Formula & Symmetry & System & Functional & Remark & Result \\
\hline
Hf2ZrSe2Te4 & P3m1 & As substituting for Se (next to 3 Zr), 1 in 8 & MS-B86bl & - & density of states within about 0.4 eV of the Fermi energy 0.212 states/eV per atom \\
PdZn5 & P-62m & neutral Pd vacancy, 36-atom cell & PBEsol & - & density of states within about 0.4 eV of the Fermi energy 0.258 states/eV per atom \\
Hf4ZrSSe9 & P3m1 & neutral Zr-on-Hf antisite (site 2 of 4), 45-atom cell & r2SCANh & - & calculated max. energy gap near E$_F$ 1.244 eV; calculated energy of the lowest unoccupied state relative to the highest occupied state 1.244 eV \\
Zr$_2$PtPdGa$_2$ & P$\bar{6}$m2 & - & PBEsol & - & B$_0$ 155 GPa \\
MnAl & Pm$\bar{3}$m & - & PBEsol+DMFT & - & maximum long-time d-shell magnetic moment in the paramagnetic phase 2.483 μ_B; instantaneous d-shell moment (maximum over sites) 2.916 μ_B \\
La2Ni2In & P4/mbm & (100) surface, 3.8 Å film & WC & doubtful: it includes the strain energy of another functional's geometry & γ$_{surf}$ 1.3 J/m2 \\
Ba$_2$NiTe$_4$O$_{10}$Cl$_2$ & P$\bar{1}$ & neutral Te-site vacancy (V$_\text{Te}$) (3-fold site), 38-atom supercell & PBEsol & - & total magnetic moment per cell 2 μ_B; largest local spin magnetic moment μ$_{spin}$ 0.682 μ_B \\
Hf$_3$Ir$_2$CuAl$_3$(10$\bar{1}$0) & P$\bar{6}$2m & film thickness 6.2 Å & r2SCAN & - & γ$_{surf}$ 2.3 J/m2 \\
TaMo3 & P4/mmm & Pb substituting for Mo (site 1 of 4), 1 in 24 & r2SCAN & doubtful & ΔE$_{sub}$ 2.8 eV \\
SnSi$_8$C & Cm & - & r2SCAN & - & atomic volume 19 Å³/atom \\
C15 PuIr$_2$ & - & Hf-on-Pu substitution (Hf$_\text{Pu}$), 1/8 substitution & PBEsol & - & ΔE$_{sub}$ 0.3 eV \\
Hf$_2$Co$_2$Zn & Immm & - & r2SCAN & - & atomic volume 15 Å³/atom \\
Mg$_2$Ga$_2$Al$_3$(100) & C2/m & film thickness 4.7 Å & HSE06 & - & calculated band gap 0.0 eV \\
chalcopyrite ZnSnP$_2$ & I$\bar{4}$2d & B-on-Sn substitution (B$_\text{Sn}$), 1/10 substitution & PET-OMat-S+D3(BJ) (machine-learned potential) & - & ΔE$_{sub}$ 0.7 eV \\
Fe$_5$Pt$_4$ & I4/mmm & - & PBEsol+DMFT & - & calculated band gap 0.0 eV \\
NbNi2Sn & Fm-3m & (110) surface, 10.8 Å film & r2SCAN & - & work function φ 4.6 eV \\